Calculated properties

Within diffusion Monte Carlo on cohesion (with LDA's fixed nodes, against r2SCAN+rVV10), ordered BaSb0.5As0.5 [P212121] is found to have a ΔE_coh (DMC − DFT) of -0.25 eV atom⁻¹.
Within diffusion Monte Carlo on cohesion (with LDA's fixed nodes, against r2SCAN), Be2MgP2 [P-3m1] is found to have a ΔE_coh (DMC − DFT) of -0.24 eV atom⁻¹.
SiF4 [I-43m] was studied in diffusion Monte Carlo on cohesion (with LDA's fixed nodes, against r2SCAN+rVV10), where its ΔE_coh (DMC − DFT) equals 0.06 eV atom⁻¹.
BaSe3 [P-421m] was studied in diffusion Monte Carlo on cohesion (with LDA's fixed nodes, against r2SCAN+rVV10), where its ΔE_coh (DMC − DFT) equals -0.21 eV atom⁻¹.
Within diffusion Monte Carlo on cohesion (with LDA's fixed nodes, against r2SCAN+rVV10), α-MgCl2 is found to have a ΔE_coh (DMC − DFT) of -0.13 eV atom⁻¹.
Within diffusion Monte Carlo on cohesion (with LDA's fixed nodes, against r2SCAN), BeCaPH [P3m1] is found to have a ΔE_coh (DMC − DFT) of -0.19 eV atom⁻¹.
berlinite (AlPO4) [P3121] was studied in diffusion Monte Carlo on cohesion (with LDA's fixed nodes, against r2SCAN), where its ΔE_coh (DMC − DFT) equals 0.04 eV atom⁻¹.
CH3I [Pnma] was studied in diffusion Monte Carlo on cohesion (with LDA's fixed nodes, against r2SCAN+rVV10), where its ΔE_coh (DMC − DFT) equals 0.01 eV atom⁻¹.